Simulation summary

Formula & Symmetry & System & Method & Remark & ΔE_sub [eV] \\
\hline
intermetallic TaPd & P4/nmm, No. 129 & Ca_{Pd}, site fraction 1/16 & r2SCAN & - & 3.19 \\
Ag1 S1 Sb1 & Pnma, No. 62 & O_{S}, site fraction 1/8 & SCAN+rVV10 & doubtful: it includes the strain energy of another functional's geometry & -0.55 \\
FeIrO4 (iron iridium oxide) & I41md, No. 109 & Co_{Fe}, site fraction 1/4 & r2SCAN & - & 0.53 \\
K2NiF4-type Ba2ZrO4 & - & Zn_{Zr}, site fraction 1/5 & PBEsol & - & 9.48 \\
VSi2 (vanadium silicide) & I4/mmm, No. 139 & Pb_{Si}, site fraction 1/18 & vdW-DF3-opt2 & doubtful: it includes the strain energy of another functional's geometry & 3.38 \\
Ge3 Si1 Sn1 & Cm, No. 8 & Al_{Ge} (site 4 of 6), site fraction 1/18 & r2SCAN & doubtful & 0.08 \\
C38-type MnAlGe & - & Ni_{Al}, site fraction 1/8 & HSE06 & doubtful & -0.22 \\
intermetallic Sr2Mg5In3 & C222, No. 21 & Ba_{Sr}, site fraction 1/6 & PET-OMat-S (machine-learned potential) & - & -0.12 \\
intermetallic La4InGa2 & R-3m, No. 166 & Si_{In}, site fraction 1/4 & SG4 & doubtful: it includes the strain energy of another functional's geometry & -0.12 \\
Ge5 Se1 Sn3 Te7 & P1, No. 1 & Al_{Ge} (site 5 of 5), site fraction 1/10 & PBEsol & - & -0.13 \\
ScVO4 (scandium vanadium oxide) & Cmcm, No. 63 & Hf_{V}, site fraction 1/6 & PBEsol & - & 1.04 \\
PtTa2S6 (platinum tantalum sulfide) & C2/m, No. 12 & Se_{S} (site 2 of 3), site fraction 1/18 & r²SCAN+D3(BJ) & - & 0.47 \\
BeCd4Te5 (beryllium cadmium telluride) & I-4, No. 82 & Se_{Te} (next to 4 Cd), site fraction 1/20 & vdW-DF-cx & doubtful: it includes the strain energy of another functional's geometry & -0.38 \\
Ti2W3N5 & P-6m2 & C substituting for N (site 2 of 3), 1 in 20 & PBEsol & - & 1.13 \\
intermetallic RhNi2Al3 & P4/mmm, No. 123 & Li_{Ni}, site fraction 1/8 & optB88-vdW & doubtful: it includes the strain energy of another functional's geometry & 0.85 \\
Tl3Cu3Ta2S8 (thallium copper tantalum sulfide) & P1, No. 1 & Se_{S} (site 1 of 4), site fraction 1/16 & PBEsol & - & 0.31 \\
AlB2 (aluminum boride) & P6/mmm, No. 191 & Pd_{Al}, site fraction 1/24 & MACE-MPA-0 (machine-learned potential) & - & 1.31 \\
intermetallic SrPt2Cd4 & P42/mnm, No. 136 & Pd_{Pt}, site fraction 1/8 & PBEsol & - & 0.08 \\
Yb4As3 & I-43d & Sr substituting for Yb, 1 in 16 & r2SCAN & - & 0.51 \\
orthorhombic WB & - & C_{B}, site fraction 1/14 & LDA & doubtful: it includes the strain energy of another functional's geometry & 2.70 \\
C1 Hf2 Sb1 & R-3m, No. 166 & P_{C}, site fraction 1/7 & PBEsol & - & -0.01 \\
alpha-TeVO4 & - & Ta_{V}, site fraction 1/8 & r2SCAN & - & -1.27 \\
intermetallic ZrPd2Au & I4/mmm, No. 139 & Cu_{Pd}, site fraction 1/16 & HSE06 & - & 1.26 \\
TiAuAl & F-43m & Zr substituting for Ti, 1 in 8 & optB88-vdW & doubtful: it includes the strain energy of another functional's geometry & -0.24 \\